Simulation summary

compound	case	theory	remark	thermochemical threshold energy at 0 K [eV]
Br⁻ production by DEA to gas-phase InBrI with InI as the neutral fragment	-	CCSD(T)//ωB97X-D3(BJ)	not checked against measurements	-1.79
the gas-phase dissociative electron attachment e⁻ + BMe2(NH3) → BMe(NH3) + CH3⁻	-	r²SCAN-D4//ωB97X-D3(BJ)	not checked against measurements	3.91
S⁻ + CS⁺ ion-pair channel of gas-phase CS2 under electron impact	-	r²SCAN-D4//ωB97X-D3(BJ)	not checked against measurements	14.11
the gas-phase ion-pair formation e⁻ + HfCl2Br2 → HfClBr2⁺ + Cl⁻ + e⁻	-	B2GP-PLYP-D3(BJ)//ωB97X-D3(BJ)	not checked against measurements	9.34
the gas-phase dissociative ionization e⁻ + MnH(CO)2 → MnH(CO)⁺ + CO + 2 e⁻	-	CCSD(T)//ωB97X-D3(BJ)	not checked against measurements; a ground state's spin is unsure	7.18
gas-phase dissociative electron attachment e⁻ + HfEtCl → HfCl + C2H5⁻	-	r²SCAN-D4//ωB97X-D3(BJ)	not checked against measurements; the spin-orbit correction may lower a closed shell slightly too much	3.33
gas-phase ion-pair formation e⁻ + AlEtCl2 → AlCl2⁻ + C2H5⁺ + e⁻	-	r²SCAN-D4//ωB97X-D3(BJ)	not checked against measurements	9.22
gas-phase dissociative electron attachment e⁻ + GaMeCl → GaMe + Cl⁻	-	ωB97M-V//ωB97X-D3(BJ)	not checked against measurements	-0.70
the gas-phase dissociative ionization e⁻ + GaMe2(SMe) → GaMe2 + SMe⁺ + 2 e⁻	-	ωB97M-V//ωB97X-D3(BJ)	not checked against measurements	12.76
gas-phase dissociative electron attachment e⁻ + ReMe3 → ReMe2 + CH3⁻	-	B2GP-PLYP-D3(BJ)//ωB97X-D3(BJ)	not checked against measurements	2.67
gas-phase dissociative electron attachment e⁻ + GeCl4(PMe3) → GeCl4⁻ + PMe3	-	PBE0-D3(BJ)//ωB97X-D3(BJ)	not checked against measurements	-1.45
the gas-phase dissociative electron attachment e⁻ + Mo(NtBu)2(NMe2)2 → Mo(NtBu)2(NMe2) + NMe2⁻	-	PBE0-D3(BJ)//ωB97X-D3(BJ)	not checked against measurements	2.72
gas-phase reaction e + IrCl3Br → IrCl3 + Br⁺ + 2e	-	r²SCAN-D4//ωB97X-D3(BJ)	not checked against measurements; includes a large, rough spin-orbit shift; a ground state's spin is unsure	13.96
Ta(SH)2⁺ (isomerized) + SH + 2e⁻ channel in electron-impact ionization of gas-phase Ta(SH)3	-	CCSD(T)//ωB97X-D3(BJ)	not checked against measurements; a ground state's spin is unsure; the neutral has a lower form	9.95
gas-phase dissociative ionization e⁻ + ReO3Me → ReO3 + CH3⁺ + 2 e⁻	-	ωB97M-V//ωB97X-D3(BJ)	not checked against measurements	13.18
the gas-phase ion-pair formation e⁻ + nOctSH → CH2CH2CH2CH2CH2CH2SH⁻ (rearranged) + C2H5⁺ + e⁻	parent molecule: 1-octanethiol	r²SCAN-D4//ωB97X-D3(BJ)	not checked against measurements	9.24